First-principles data

Ir(111)/B-type pentoxide-structured Ta<sub>2</sub>O<sub>5</sub>(111) / r2SCAN+rVV10 with HSE06 band edges / electron barrier: 1.55 eV
Co(0001) [P6<sub>3</sub>/mmc]/V<sub>2</sub>O<sub>5</sub>(001) [P2<sub>1</sub>/m] / r2SCAN+rVV10 with HSE06 band edges (remark: this method failed a lab check: a barrier's change between two metals on one substrate) / electron barrier: 0.356 eV / hole barrier: 2.48 eV
Pt(111) [Fm-3m]/NaBiO<sub>3</sub>(0001) [R-3] / r2SCAN+rVV10 with HSE06 band edges (remark: this method failed a lab check: a barrier's change between two metals on one substrate) / electron barrier: -0.360 eV / hole barrier: 2.99 eV
C2/m Ga2O3(100) on P42/mnm MnO2(110) / r2SCAN+rVV10 / work of separation: 0.635 J/m² / shortest distance across: 2.04 Å / interface dipole: -0.0614 eV
TaNb6W3 (P21/m), (20-1) surface / DFT (r2SCAN) / surface energy: 2.90 J/m²
Cd<sub>0.6875</sub>Zn<sub>0.3125</sub>Se/Zn<sub>0.5</sub>Mg<sub>0.5</sub>Se<sub>0.9375</sub>Te<sub>0.0625</sub> (substrate: InP(001)) / HSE06 with spin–orbit coupling / electron barrier from the first layer into the second: 0.782 eV / hole barrier from the first layer into the second: 0.277 eV / theoretical first layer's gap: 1.56 eV / theoretical second layer's gap: 2.62 eV
SrTe(100) [Fm-3m]/PbTe(100) [Fm-3m] heterojunction / r2SCAN+rVV10 with HSE06 band edges / valence offset (film less substrate): -0.572 eV / conduction offset (film less substrate): 1.24 eV
Cd<sub>0.75</sub>Zn<sub>0.25</sub>Se/MgTe<sub>0.25</sub>Se<sub>0.75</sub> (substrate: InP(001)) / HSE06 with spin–orbit coupling / electron barrier from the first layer into the second: 1.14 eV / hole barrier from the first layer into the second: 0.190 eV / theoretical first layer's gap: 1.51 eV / theoretical second layer's gap: 2.84 eV
Re(0001)/SnO2-ended cubic perovskite-structured BaSnO<sub>3</sub>(001) / r2SCAN+rVV10 / spacing: 2.23 Å
Fm-3m RbBr(110) on R-3m RbLaSe2(10-14) / r2SCAN+rVV10 with HSE06 band edges / valence offset (film less substrate): -1.68 eV / conduction offset (film less substrate): 0.811 eV
PbClF(001) [P4/nmm]/Ge(100) [Fd-3m] junction / r2SCAN+rVV10 / work of separation: 0.419 J/m² / shortest distance across: 3.45 Å / interface dipole: 0.720 eV
NaCl(100) [Fm-3m]/Ba<sub>2</sub>Bi<sub>2</sub>O<sub>5</sub>(100) [P2<sub>1</sub>/c] heterojunction / r2SCAN+rVV10 with HSE06 band edges / valence offset (film less substrate): -2.13 eV / conduction offset (film less substrate): 1.83 eV
(1 1 0) AlScYLaO<sub>6</sub> surface (P4<sub>2</sub>) / DFT (r2SCAN) / surface energy: 1.39 J/m²
A15 trichromium silicide, ISPIN = 1 / DFT (r2SCAN) / density: 6.80 g/cm³ / cohesive energy: 3.94 eV/atom / states at Fermi level: 0.643 per eV per atom [experiment: Cr3Si (cubic, Pm-3n): density = 6.4 g/cm³ (298 K)]
Sb<sub>2</sub>Te<sub>3</sub>(0001) [R-3m]/CaGeN<sub>2</sub>(110) [I-42d] junction / r2SCAN+rVV10 / work of separation: 0.395 J/m² / shortest distance across: 3.16 Å / interface dipole: 0.330 eV
GaSb(110) [F-43m]/LaAlO<sub>3</sub>(11-20) [R-3c] heterojunction / r2SCAN+rVV10 with HSE06 band edges / valence offset (film less substrate): 3.86 eV / conduction offset (film less substrate): -0.767 eV
Pnma GeSe(001) on F-43m HfPdSn(110) / r2SCAN+rVV10 with HSE06 band edges / valence offset (film less substrate): -0.153 eV / conduction offset (film less substrate): 0.598 eV
MoTeS/PdS<sub>2</sub> bilayer / r2SCAN+rVV10 with HSE06 band edges (remark: this method failed a lab check: barrier for holes) / hole barrier from the lower sheet into the upper: -0.0334 eV
WSe<sub>2</sub>(0001) [P6<sub>3</sub>/mmc]/ScAl<sub>3</sub>N<sub>4</sub>(010) [Cm] [wurtzite (11-20)] heterojunction / r2SCAN+rVV10 with HSE06 band edges / valence offset (film less substrate): 0.999 eV / conduction offset (film less substrate): -2.63 eV
Fe(110) on MgGa2O4(001) (spinel structure) / r2SCAN+rVV10 / spacing: 2.14 Å
AlF<sub>3</sub>(0001) [R-3c]/WS<sub>2</sub>(0001) [P6<sub>3</sub>/mmc] junction / r2SCAN+rVV10 / shortest distance across: 2.93 Å / interface dipole: -0.0602 eV
W(100) [Im-3m]/TiTc(100) [Pm-3m] junction, coincidence cell 4 / r2SCAN+rVV10 / work of separation: 9.55 J/m² / shortest distance across: 2.64 Å / contact potential: 0.134 eV
BeCuLaSi<sub>2</sub>S<sub>7</sub> (P3<sub>1</sub>) / DFT (r2SCAN) / bulk modulus: 40 GPa
Sr<sub>3</sub>P<sub>2</sub>O<sub>8</sub>(0001) [R-3m]/SnSe(100) [Pnma] junction / r2SCAN+rVV10 / work of separation: 0.464 J/m² / shortest distance across: 3.06 Å / interface dipole: -1.05 eV